Simulation summary

Crystal  Space group  Case  Functional  Remark  Result
TiPtAu  -  (001) thin film, ~8 Å thick, indexed on the ordered crystal's axes, outermost Au replaced by Ag  GGA-PBEsol  -  electronic density of states near the Fermi level (within about 0.2 eV) 0.979 states/eV per atom
Ag2NiGaF8  Cmmm  (010) surface, 3.7 Å film  r2SCAN+rVV10  doubtful: the smearing may have much effect on the result  net magnetic moment μ 0.08 μB per atom
tetragonal LaVO4  I41/amd, #141  iron-for-vanadium substitution, site fraction 1/6  GGA-PBEsol  doubtful: two programs disagree under PBEsol  energy of substitution 5.73 eV
ZrNbMn2  Fm-3m, #225  (110) surface, 8.7 Å thick film  GGA-PBEsol  -  vacuum work function 4.28 eV